- reaction of adsorbed Hf(NH)Br3 to give adsorbed Hf(HBr)NBr2 on a slab of HfN(100) terminated by Hf/N: harmonic transition-state theory on RPBE//rev-vdW-DF2 log10 of the forward rate constant in s⁻¹ (200 °C) -17.9, log10 of the forward rate constant in s⁻¹ (300 °C) -12.4, log10 of the forward rate constant in s⁻¹ (400 °C) -8.4, log10 of the backward rate constant in s⁻¹ (300 °C) 13.1
- the reaction Zr(CH3)2Cp2* + H* → Zr(CH3)Cp2* + CH4* on Al-terminated D023-ZrAl3(110): harmonic transition-state theory on RPBE//rev-vdW-DF2 (remark: the barrier may be far too high, as the path may not begin at the reactant's lowest pose) log10 of the forward rate constant in s⁻¹ (200 °C, per site at unit coverages) 0.3, log10 of the forward rate constant in s⁻¹ (300 °C, per site at unit coverages) 2.4, log10 of the forward rate constant in s⁻¹ (400 °C, per site at unit coverages) 3.9, log10 of the backward rate constant in s⁻¹ (300 °C, per site at unit coverages) -6.3